LaCO (C2/m) / r2SCAN / rms vibrational amplitude of La in the a direction at 298 K: 0.072 Å / b-axis RMS displacement of La at 298 K: 0.075 Å / square root of the c-axis mean-square displacement (MSD) of La at 298 K: 0.081 Å / rms vibrational amplitude of C in the a direction at 298 K: 0.108 Å / b-axis RMS displacement of C at 298 K: 0.127 Å / square root of the c-axis mean-square displacement (MSD) of C at 298 K: 0.097 Å